{"formula": "α-cristobalite germanium dioxide", "sg": "P4₁2₁2, #92", "case": "+0.75% axial strain in the [100] direction", "xc": "PBEsol", "energy relative to the unstrained structure [meV atom⁻¹]": 0.104, "σ (uniaxial, tension positive) [GPa]": 0.299}
{"formula": "TiSiO4", "sg": "F-43m", "case": "+1.5% biaxial strain in the (001) plane", "xc": "WC", "energy relative to the unstrained structure [meV atom⁻¹]": 2.331, "mean biaxial stress (tension positive) [GPa]": 1.269}
{"formula": "CsAcSe2", "sg": "P63/mmc", "case": "+1.6% biaxial strain in the (11-20) plane", "xc": "PBEsol", "energy relative to the unstrained structure [meV atom⁻¹]": 3.384, "mean biaxial stress (tension positive) [GPa]": 0.901}
{"formula": "trigonal In₃P₂As", "sg": "P-3m1, #164", "case": "-0.5% axial strain in the [0001] direction", "xc": "GFN1-xTB (tight binding)", "energy relative to the unstrained structure [meV atom⁻¹]": 0.019, "σ (uniaxial, tension positive) [GPa]": -0.283}
{"formula": "tetragonal YBiO₂I₂", "sg": "P4mm, #99", "case": "(001) in-plane biaxial strain of +3%", "xc": "r²SCAN+D3(BJ)", "energy relative to the unstrained structure [meV atom⁻¹]": 17.82, "mean biaxial stress (tension positive) [GPa]": 3.785}
{"formula": "tetragonal AgBiF₄", "sg": "I4₁/amd, #141", "case": "(001) in-plane biaxial strain of +1.6%", "xc": "r2SCAN", "energy relative to the unstrained structure [meV atom⁻¹]": 2.814, "mean biaxial stress (tension positive) [GPa]": 1.848}
{"formula": "rutile tin dioxide", "sg": "P4₂/mnm, #136", "case": "under +3% shear between [001] and [110]", "xc": "PET-OMAD-S (machine-learned potential)", "energy relative to the unstrained structure [meV atom⁻¹]": 2.969, "σ_shear [GPa]": 2.609}
{"formula": "BiO2", "sg": "C2/c", "case": "-0.8% uniaxial strain along [100]", "xc": "PBEsol", "energy relative to the unstrained structure [meV atom⁻¹]": 0.405, "σ (uniaxial, tension positive) [GPa]": -1.152}
{"formula": "zinc-blende aluminum arsenide", "case": "(111) in-plane biaxial strain of -2%", "xc": "r²SCAN+D4", "energy relative to the unstrained structure [meV atom⁻¹]": 10.29, "mean biaxial stress (tension positive) [GPa]": -3.736}
{"formula": "monoclinic Zn₆S₅Te", "sg": "Cm, #8", "case": "+2% axial strain along [010] at fixed cross-section", "xc": "Stillinger-Weber (force field)", "energy relative to the unstrained structure [meV atom⁻¹]": 4.450, "σ (uniaxial, tension positive) [GPa]": 3.269}
{"formula": "Pb3SeTe2", "sg": "Immm", "case": "+2% biaxial strain in the (001) plane, other dimensions held", "xc": "GFN1-xTB (tight binding)", "energy relative to the unstrained structure [meV atom⁻¹]": 15.32, "mean biaxial stress (tension positive) [GPa]": 4.091}
{"formula": "cubic LiHfIrGe", "sg": "F-43m, #216", "case": "under +3% shear between [001] and [110]", "xc": "BEEF-vdW", "energy relative to the unstrained structure [meV atom⁻¹]": 4.268, "σ_shear [GPa]": 3.013}